Calculated properties

HSE06 gives V_C near the interface in SiO₂/4H-SiC model 3, with SiO₂ on both polar faces (3.8 Å deep in 4H-SiC from interface 1, SiO₂ on the (0001) Si face, 4-fold Si-coordinated site) (remark: one site in one model; this method missed its lab check) an isotropic 29Si hyperfine parameter at the most spin-polarized atom in charge state -1 of -309.1 MHz.
HSE06 predicts that B replacing one Si atom near the interface of the SiO₂/Si(001) stack after H addition (d_int = 0.6 Å (in Si, from interface #1)) (remark: one site in one model; this method missed its lab check) has an isotropic 29Si hyperfine parameter at the most spin-polarized atom in charge state +1 of -210.2 MHz.